atomic F on the Rh(110) surface, 1.6 F atoms/nm², most stable site
functional: rev-vdW-DF2
height of F above the clean surface's top atoms: 1.67 Å
distance from F to the nearest Rh: 2.12 Å
Bader charge of F: -0.61 e

subsurface interstitial F under the ferromagnetic Co(0001) surface, F coverage of 2.1 atoms/nm², most favorable site 2.15 to 4.3 Å beneath the surface
functional: rev-vdW-DF2
height of F above the clean surface's top atoms: -3.08 Å
distance from F to the nearest Co: 1.87 Å
Bader charge of F: -0.71 e
change in the slab's magnetic moment: 1.4 μB

subsurface fluorine occupying an interstitial position in Si-terminated ZrSi2(021), axes c < a < b, the most weakly bound atom of an adsorbed layer of 4.9 F atoms/nm² (3 per cell), with the others left on the surface, most stable site up to 2.58 Å deep
functional: rev-vdW-DF2
remark: metastable, as a structure with another adatom moved lies lower
height of F above the clean surface's top atoms: -2.83 Å
distance from F to the nearest Si: 1.75 Å
distance from F to the nearest Zr: 2.17 Å
distance from F to the nearest other F of the layer: 3.85 Å
Bader charge of F: -0.95 e